Calculated properties

1. aluminum nitride, point defect Ge_{Al}, charge 0, spin 1/2, about Cs symmetry, nucleus: Al with 4 N at 1.86 to 1.89 Å, 3.2 Å from the atom with the most spin: PBEsol on HSE06 geometries (remark: this charge is never the stable one) ²⁷Al quadrupolar coupling constant 1.57 MHz, Voronoi atomic spin population ρ 0.014 electrons
2. alpha-Al2O3 in R-3c, vacancy of O next to a vacancy of O, charge -1, spin 1/2, about Ci symmetry, nucleus: Al with 6 O at 1.84 to 1.98 Å, 5.52 Å from the atom with the most spin, mean of 2 alike: DD-PBE0 on HSE06 geometries ²⁷Al quadrupolar coupling constant 2.63 MHz, Voronoi atomic spin population ρ 0.003 electrons